First-principles data

TiO2 (C2/m, #12) / DFT (r2SCAN) / density: 3.72 g/cm³ / energy above competing phases: 34 meV/atom / cohesive energy: 6.75 eV/atom [lab value: TiO2 (phase not stated): cohesive energy = 435 kcal/mol; TiO2 (tetragonal): density = 4.26 g/cm³ (colourless tetragonal form)]